Simulation summary

| Crystal | System | Method | Average distance between the defect O atom and 3 neighboring Mo atoms [Å] | Average distance between the defect F atom and 3 neighboring Mo atoms [Å] |
|---|---|---|---|---|
| 2H-MoS2 | complex of a fluorine-for-sulfur substitution and an oxygen-for-sulfur substitution, 2H stacking, experimental cell dimensions, defect charge +1, trigonal C3v configuration | hybrid DFT (HSE06) | 2.028 | 2.205 |